Calculated properties

Within HSE06, the point defect P_i in 3C-SiC (F-43m, No. 216) (remark: the guest may have taken a host atom's site) is found to have a P–C nearest-neighbour bond length for charge +5 of 1.75 Å and a P–C nearest-neighbour bond length for charge +3 of 1.78 Å.